DFT results

the gas-phase dissociative electron attachment e⁻ + SnH3(OMe) → SnH2(OMe)⁻ + H by ωB97M-V//ωB97X-D3(BJ) (remark: not checked against measurements) → 0 K thermochemical limit for the reaction 0.94 eV